DFT results

Within MS1, ordered CdS0.75Se0.25 (Pmc2_1, No. 26) (remark: doubtful: it includes the strain energy of another functional's geometry) is found to have an energy relative to the Pmn21 order of 0.225 meV/atom.
SnSSe (Pmc2_1, No. 26) was studied in r²SCAN+D3(BJ), where its energy relative to the Pmn21 order equals 2.148 meV/atom.